Compound; Symmetry; Method; Bulk modulus [GPa]
lutetium tritelluride; P-1; r2SCAN+D4; 24